According to TPSS, Au2HgSiSSe3 in Cm has a CBM effective mass of 0.45 mₑ.
According to r2SCAN meta-GGA, NaKBr2 in Fm-3m (remark: doubtful: two programs disagree under PBEsol) has an εs of 20.